With r2SCAN meta-GGA, we obtain for MoBaON2 (space group C222_1) a nearest neighbours (Mo–N) of 1.76 Å, a nearest neighbours (Mo–O) of 1.94 Å and a nearest neighbours (Ba–O) of 2.73 Å.
Calculations on Ba2Au3Zn2 (space group Cmcm) with r2SCAN meta-GGA yield a plasma frequency of 3.10 eV, a rms Fermi velocity of 4.21 ×10⁵ m/s, a resistivity times mean free path of 24.1 ×10⁻¹⁶ Ω m², a lowest plasma frequency of 2.95 eV, a highest plasma frequency of 3.34 eV and a resistivity times mean free path along best axis of 22.1 ×10⁻¹⁶ Ω m².